Computed values

| Crystal | Symmetry | Functional | E_form [eV atom⁻¹] |
|---|---|---|---|
| Ba2CoMoO6 | Fm-3m | r²SCAN+U | -2.5 |
| CdSc2S4 thiospinel | - | r2SCAN meta-GGA | -1.8 |